Simulation summary

formula, space group, case, method, remark, electron effective mass m* [m_e]
In2Ga4ScAlSe12, No. 1, -, PBEsol, -, 0.18
Ti2SiGeN4O2, No. 1, "biaxial ε∥ = -1%, (001) plane", r²SCAN+rVV10, -, 2.93
Sn2S3Se, No. 156, -, LDA, -, 0.33
SnZnTe2, -, atomically thin sheet, LAK, -, 0.35
Y2Sc2GaN5, No. 12, constrained to the Y2Sc2InN5 lattice, SCAN, -, 0.35
ferroelectric LiTaO3, No. 161, +1.5% strain applied along the [11-20] axis, PBEsol, -, 0.89
Pb3HfZr2O9, No. 65, -, PBE, doubtful, 0.30
delafossite InCuO2, -, P = 1.5 GPa, AM05, -, 0.45
ZnGe2ZrO5, P3m1, -, rev-vdW-DF2, doubtful: the gap is so narrow that the bands may be inverted, 0.71
LuAl3N4, No. 156, -, PBEsol, -, 0.31
CdHgIn2Al2O8, Pm, -0.8% biaxial strain in the (001) plane, PBE, -, 0.19
CdMg4O5, No. 119, "biaxial ε∥ = -2.4%, (001) plane", SCAN, -, 0.42
beta-GaAlO3, -, "-3% (001) biaxial strain, out-of-plane dimension fixed", PBEsol, -, 0.33
InGaAl2N4, No. 156, "+2% (11-20) biaxial strain, out-of-plane dimension fixed", PBEsol, -, 0.19
SnZnS2, No. 187, -, LDA, -, 0.64
Li2AsPS6, No. 8, "biaxial ε∥ = +1%, (100) plane", PBE+SOC, -, 2.40
Ga4TeSeS2, No. 156, -, PBEsol+D3(BJ), -, 0.11
HfZrSe4, -, atomically thin sheet, PBEsol, doubtful, 0.29
Ruddlesden-Popper Sr2SnO4, No. 139, "+1% (001) biaxial strain, out-of-plane dimension fixed", PBEsol, -, 0.35
Li16TaNbP8O, No. 146, "biaxial ε∥ = +1.5%, (0001) plane", PBEsol, -, 0.64
Na2HCl, No. 127, -, PBE, -, 0.46
HfGe3Si2N8, No. 6, -, PBE, -, 0.34
beta-Ge3N4, -, -, r²SCAN+D3(BJ), -, 0.23
SiCN2H5BrCl2, No. 25, P = 1.5 GPa, rev-vdW-DF2, -, 0.29
In2Ga2AlN5, No. 44, "+2% (001) biaxial strain, out-of-plane dimension fixed", LDA, -, 0.10
B2AlP2As, No. 156, -, MS2, -, 0.38
In2GaAlP4, No. 160, -, PBE, -, 0.10
Ba3ZrTi2O9, No. 123, shear strain of +3% between the [110] and [001] directions, optB88-vdW, -, 0.65
Mg4ZrSnO8, P2/m, +3% biaxial strain in the (001) plane, LAK, -, 0.41
CdZnTe2, P3m1, at 6 GPa, PBEsol, -, 0.10
In4P3As, No. 8, "biaxial ε∥ = +1.5%, (001) plane", r2SCAN, -, 0.05
SrAl2ZrO6, No. 123, -, PBE, -, 0.61